Simulation summary

1. Cd3MgSn2O8 in Pm, #6, biaxially strained by -1% in the (100) plane: GGA-PBEsol calculated smallest direct gap 0.958 eV